- monoclinic Ir$_{2}$NbV$_{4}$Zr [Pm]: PET-MAD-S 1.6 (machine-learned potential) transverse elastic wave velocity in the polycrystal 2.848 km/s, Debye temperature from elastic constants 381.8 K
- HfTiC2, (100) film, about 10 Å thick ({110} on the underlying cubic axes): HISS density of states N(E) averaged over approximately E$_{F}$ ± 0.2 eV 0.198 states/eV per atom